| compound | symmetry | case | theory | remark | result |
|---|---|---|---|---|---|
| Pt4Pd2Si3 | Amm2 | - | PET-OMat-S (machine-learned potential) | - | formation enthalpy -0.6 eV/atom |
| AsF4N2P | No. 8 | Si substituting for N (site 1 of 2), substitution level 1/6 | HSE06@PBE | - | calculated HOMO-LUMO gap 1.782 eV; net spin magnetisation per cell 1 μ_B; maximum local spin moment 0.239 μ_B |
| ordered In0.25Ga0.75N | No. 215 | - | WC | doubtful: it includes the strain energy of another functional's geometry | formation energy referenced to the F-43m phases of InN and GaN 40.55 meV/atom |
| hexagonal Gd2O3 | P-3m1 | - | DFT (LDA) | - | lattice constant a 3.679 Å; c lattice constant 5.750 Å |
| As2CaNi2(100) slab | No. 139 | 4.1 Å slab | PW91 | - | average DOS within approximately ±0.2 eV of the Fermi level 0.558 states/eV per atom |
| CrNaSe2(11-20) slab | No. 166 | 3.8 Å slab | DFT-PBE | - | workfunction 4.1 eV |
| C2K2Pt(11-20) slab | No. 164 | 7.6 Å slab | DFT-PBEsol | - | IP 2.7 eV |
| C2HfSi | No. 160 | neutral C antisite on the Si site, 28-atom host supercell, chemical potentials taken from the elemental phases | PW91 | doubtful: it includes the strain energy of another functional's geometry | E_f 4.9 eV |
| AlCuGe2P4 | No. 82 | - | DFT-PBE | - | lattice constant a 5.450 Å; c lattice constant 10.81 Å |
| ordered Mg0.5Zn0.5Sn0.5Si0.5O3 | No. 146 | - | MS2 | doubtful: it includes the strain energy of another functional's geometry | formation enthalpy -2.1 eV/atom |
| Na3NbO9Ta2 | No. 164 | - | DFT-PBE | doubtful | hole effective mass m_h* harmonically averaged over directions 1.647 m0 |
| ordered Sn0.1Ge0.9 | No. 160 | - | DFT (LDA) | - | average DOS within approximately ±0.4 eV of the Fermi level 0.054 states/eV per atom |